HfO$_9$Si$_3$Sr [#188] by DFT-r2SCAN -> volume 13.6 Å³ per atom
(110)-oriented AlN surface [#216], 4.6 Å thick layer by DFT-HSE06 -> ionization potential 5.99 eV [expt.: AlN (P63mc): ionisation energy = 9.5 eV (air-exposed epitaxial film, unchanged after sputter and anneal, synchrotron ARUPS)]
PdNiTe2Se2 [P2/m] by DFT-PBEsol -> lattice constant a 4.974 Å, lattice constant b 3.711 Å, lattice constant c 6.648 Å
(10$\bar{1}$0)-oriented CdPb$_2$S$_2$Se surface [#164], 10.7 Å thick layer by DFT-PBEsol -> ionization potential 4.97 eV
(010)-oriented MoP$_2$Zr surface [#44], 5.1 Å thick layer by DFT-PBEsol -> work function 4.32 eV
BiSbSeTe$_2$, neutral antimony vacancy (VSb) in a sheet, supercell size: 20 atoms by DFT-HSE06 (remark: doubtful: the cell, or its vacuum, may be too small for this result) -> theoretical widest gap near the Fermi level 0.948 eV, largest spin moment on one atom 0.058 μB
(11$\bar{2}$0)-oriented BeCdSSe surface [#160], 3.9 Å thick layer by PBE0@PBE -> theoretical band gap 4.50 eV
YScInN3 [P21/m] by LAK -> theoretical widest gap near the Fermi level 1.520 eV, theoretical gap between filled and empty levels 1.520 eV
Ge$_2$SiSn [#122], neutral germanium on the tin site (GeSn), biaxial ε$_∥$ = -3% on (001), 32 atoms/cell by DFT-PBEsol -> mean outward shift of the defect site's first shell of neighbours -0.118 Å, largest shift of a host atom 0.120 Å
γ-SnF2 [P41212], Sb substituting for Sn, 1 in 8 by DFT-PBEsol -> lattice constant a 5.026 Å, lattice constant c 8.332 Å, mean distance from the doped site to its 4 nearest neighbours 2.147 Å, change in volume per atom -0.127 %
Ge$_2$Si [#11], substitutional phosphorus on the silicon site (PSi), 1/8 substitution by DFT (LDA) (remark: doubtful) -> substitution energy 0.22 eV
HfTiS4 [Pc], (010) surface, 18.6 Å film by DFT-r2SCAN -> electron affinity 5.37 eV
CWZr [#156] by PET-MAD-S 1.6 (machine-learned potential) (remark: without LO-TO splitting) -> highest zone-center phonon frequency 613 cm⁻¹
GaAl2As3 [Imm2], (100) surface, 8.1 Å film by DFT (LDA) (remark: doubtful: it includes the strain energy of another functional's geometry) -> surface energy 0.89 J/m²
InTe [C2/m], (010) surface, 8.8 Å film by PW91 -> electron affinity 4.07 eV
(100)-oriented orthorhombic PtSi surface, 13.9 Å thick layer by DFT-PBEsol -> density of states within about 0.2 eV of the Fermi level 0.295 states/eV per atom
C$_2$NbV [#166], neutral niobium vacancy (Vac$_{Nb}$), 28-atom supercell, elemental reference states by DFT-PBE (remark: doubtful: it includes the strain energy of another functional's geometry) -> formation energy 4.17 eV
BaO$_6$SrTiZr [#47] by rigid-ion Morse (force field) -> bulk modulus 172 GPa
SeTe$_{11}$ [#1] by HSE03 -> theoretical widest gap near the Fermi level 0.729 eV, theoretical gap between filled and empty levels 0.729 eV
(110)-oriented GeIrNiSi surface [#25], 9.1 Å thick layer by DFT-r2SCAN -> theoretical band gap 0.00 eV
Zn3S2Se [R3m], neutral S vacancy (site 1 of 2), 24-atom cell by DFT-PBEsol -> theoretical widest gap near the Fermi level 1.310 eV, theoretical gap between filled and empty levels 1.310 eV
(100)-oriented IrSi$_2$Ti surface [#31], 7.9 Å thick layer by PW91 -> density of states within about 0.2 eV of the Fermi level 0.581 states/eV per atom
CoO$_2$Pt delafossite, substitutional copper on the cobalt site (CuCo), doped with 14.3% copper by DFT-PBE -> lattice constant a 2.863 Å, lattice constant c 17.98 Å, mean distance from the doped site to its 6 nearest neighbours 1.995 Å, change in volume per atom 0.999 %
(010)-oriented GeS$_3$Sn$_4$Te$_2$ surface [#160], 4.2 Å thick layer by DFT (LDA) -> ionization potential 5.01 eV
Al$_2$BaP$_2$ [#194] by DFT-PBE -> density of states within about 0.4 eV of the Fermi level 0.101 states/eV per atom
Co3Fe [Pm-3m] by PET-OMat-S (machine-learned potential) -> volume 11.1 Å³ per atom
MoW [#65] by DFT-PBE -> volume 16.0 Å³ per atom
(100)-oriented Al$_2$As$_2$GaP surface [#44], 8.0 Å thick layer by RPBE+D3 (remark: doubtful: it includes the strain energy of another functional's geometry) -> surface energy 0.87 J/m²
ZrTi3Si4 [Cmc21], Ni substituting for Si (site 3 of 3), 1 in 16 by DFT-PBE -> substitution energy 0.68 eV
GeO$_8$Sn$_2$Zr [#6] by WC (remark: doubtful: it includes the strain energy of another functional's geometry) -> energy of mixing from Sn3GeO8 and Zr3GeO8 in the P2/m structure 3.633 meV/atom
GaIn$_3$SSe$_3$ [#6] by PBE+D3(BJ) -> theoretical smallest direct gap 0.474 eV
(100)-oriented MnO$_4$V surface [#65], 12.6 Å thick layer by RPBE -> work function 6.26 eV